Simulation summary

When Pb(111)/rutile-structured ZnF$_2$(110) is calculated with r2SCAN+rVV10 with HSE06 band edges, the φ$_{Bn}$ is 0.60 eV.

We ran r2SCAN+rVV10 with HSE06 band edges on Ni(001)/In$_2$O$_3$(110) (bixbyite type) and found that its φ$_{Bn}$ is -0.12 eV.

When GaN(000-1) with a WIr$_3$ overlayer is calculated with r2SCAN with HSE06 band edges (remark: this method failed its lab check), the φ$_{Bn}$ is 2.59 eV and the φ$_{Bp}$ is 0.56 eV.

When orthorhombic AuSn$_4$(010) deposited on cubic FeSi(100) is calculated with r2SCAN+rVV10 with HSE06 band edges (remark: this method failed a lab check: a barrier's change between two metals on one substrate), the φ$_{Bn}$ is 0.78 eV and the φ$_{Bp}$ is 0.67 eV.